First-principles data

AgYSrSe₃ [C2/m, monoclinic] by DFT-PBEsol -> formation energy from the elements -1.5 eV/atom
Ta2TiIr [Fm-3m] by DFT-HSE06 -> single-crystal elastic constant C44 64.27 GPa, Poisson's ratio νH in the Hill approximation 0.365, longitudinal sound speed in the polycrystalline material 4.631 km s⁻¹, transverse sound velocity vt of the polycrystalline aggregate 2.134 km s⁻¹, elastic Debye temperature θD 283.6 K
CaS₂O₆ [R3, rhombohedral] by optB88-vdW (remark: without LO-TO splitting) -> highest phonon wavenumber at q = 0 (without LO–TO splitting) 1124 cm^-1
MgSr₂Sb₂ [Cmc2₁, orthorhombic] by DFT-PBEsol -> conduction-band effective mass 0.28 m_0